As4 Ga2 Sr3 (space group C2/m, monoclinic), substitutional Zn impurity at the Ga site (ZnGa), 1 out of 6 by SG4 -> density of states N(E) averaged over approximately E_F ± 0.4 eV 0.198 states/eV per atom
Ag3 Au1 Y2 (space group P4mm, tetragonal) by r2SCAN+SOC -> density of states N(E) averaged over approximately E_F ± 0.4 eV 0.341 states/eV per atom
ZrRu2Sn (space group Fm-3m) by HSE06 -> density of states N(E) averaged over approximately E_F ± 0.4 eV 0.056 states/eV per atom
Ge4 Ni3 Pt1 Ru3 (space group P3m1, trigonal), neutral Ru antisite on the Ge site (RuGe) (8-fold site), 33 atoms/cell by AM05 -> density of states N(E) averaged over approximately E_F ± 0.4 eV 0.798 states/eV per atom
N1 S3 Se3 Y8 (space group R-3m, rhombohedral), neutral Y vacancy (VY) (5-fold site), 30 atoms/cell by PBEsol -> density of states N(E) averaged over approximately E_F ± 0.4 eV 0.419 states/eV per atom
Pd14 Sc1 V1 (space group P4/mmm, tetragonal), neutral Sc antisite on the Pd site (Sc_Pd) (site 3 of 5), 32 atoms/cell by r2SCAN+rVV10 -> density of states N(E) averaged over approximately E_F ± 0.4 eV 0.931 states/eV per atom, spin polarisation of the electronic states near the Fermi level 15.39 %, M_tot per cell 3.416 μB, maximum spin magnetic moment on a single atom 1.751 μB
Ge1 Ta1 Ti1 (space group I4/mmm, tetragonal), neutral Ti vacancy (VTi), 30 atoms/cell by HISS -> density of states N(E) averaged over approximately E_F ± 0.4 eV 0.470 states/eV per atom
La4 Po1 Te3 (space group Pm-3m, cubic), neutral La vacancy (VLa) (next to 6 Te), 32 atoms/cell by LDA -> density of states N(E) averaged over approximately E_F ± 0.4 eV 0.551 states/eV per atom
Sc4 Si1 Te3 (space group I4/mmm, tetragonal) by HSE06 -> density of states N(E) averaged over approximately E_F ± 0.4 eV 0.354 states/eV per atom
C2 Nb3 Ta1 (space group Pmn2_1, orthorhombic) by r2SCAN+rVV10 -> density of states N(E) averaged over approximately E_F ± 0.4 eV 0.308 states/eV per atom
Co1 Mo2 Ni1 (space group I4/mmm, tetragonal) by r2SCAN+rVV10 -> density of states N(E) averaged over approximately E_F ± 0.4 eV 0.703 states/eV per atom, spin polarisation of the electronic states near the Fermi level 24.43 %, maximum spin magnetic moment on a single atom 1.318 μB
Co1 Pt3 Si4 Zr2 (space group P-4m2, tetragonal), neutral Zr vacancy (VZr), 40 atoms/cell by PBEsol -> density of states N(E) averaged over approximately E_F ± 0.4 eV 0.355 states/eV per atom, maximum spin magnetic moment on a single atom 0.000 μB